formula  symmetry  theory  theoretical band gap [eV]
cubic La6Ga2NO  Fm-3m  GGA-PBEsol  0.00